[r2SCAN meta-GGA] Ca2HfGeO6 [No. 14]: bulk modulus = 188 GPa
[DFT (PBEsol)] Mg2IrB2 [P4/mbm]: bulk modulus = 154 GPa
[r2SCAN meta-GGA] Hf6NiGaSb [No. 174]: bulk modulus = 132 GPa
[r2SCAN meta-GGA] Sc3MgO [No. 221]: bulk modulus = 90 GPa
[DFT (PBEsol)] Zr3P [No. 62]: bulk modulus = 131 GPa
[r2SCAN meta-GGA] L21 Pd2HfIn: bulk modulus = 160 GPa
[r2SCAN meta-GGA] Ta2Ni3Ge [No. 194]: bulk modulus = 231 GPa
[r2SCAN meta-GGA] TiTa3V3Cr5 [Pm]: bulk modulus = 228 GPa
[r2SCAN meta-GGA] Mn5B6 [No. 65]: bulk modulus = 242 GPa
[DFT (PBEsol)] TaWCo6 [No. 187]: bulk modulus = 296 GPa
[r2SCAN meta-GGA] TiTaC [No. 62]: bulk modulus = 223 GPa
[r2SCAN meta-GGA] TiW [No. 221]: bulk modulus = 200 GPa
[r2SCAN+rVV10] InGaTeO6 [P321]: bulk modulus = 187 GPa
[r2SCAN meta-GGA] Nb8AuIn [P4mm]: bulk modulus = 168 GPa
[DFT (PBEsol)] PrRh4Ga [No. 191]: bulk modulus = 180 GPa
[r2SCAN meta-GGA] ZrNb2AlC2 [No. 166]: bulk modulus = 191 GPa
[r2SCAN meta-GGA] Ta2Nb2P3S [No. 187]: bulk modulus = 200 GPa
[r2SCAN meta-GGA] TaIr6Ga [Fm-3m]: bulk modulus = 325 GPa
[r2SCAN meta-GGA] ZrAl2Si [No. 119]: bulk modulus = 117 GPa
[r2SCAN meta-GGA] Sr3Al2O6 [No. 139]: bulk modulus = 134 GPa
[r2SCAN meta-GGA] Ta2Nb10SnC4P7 [No. 187]: bulk modulus = 206 GPa
[r2SCAN meta-GGA] TlCuTiTe3 [No. 11]: bulk modulus = 32 GPa
[r2SCAN meta-GGA] D022 NbAl3: bulk modulus = 136 GPa
[r2SCAN+rVV10] Te2SeO7 [Pmn21]: bulk modulus = 35 GPa